First-principles data

## Ca4Al6O13 in I-43m, No. 217, point defect As_O (3-fold site), 1 in 26
DFT-r2SCAN results
theoretical largest gap near EF: 1.569 eV
theoretical ε(lowest unoccupied) − ε(highest occupied): 1.569 eV

## TiAl3-type Pd3In in I4/mmm, No. 139, point defect Pb_Pd (site 2 of 2), 1 in 24
PET-OMat-S (machine-learned potential) results
ΔE_sub: 1.06 eV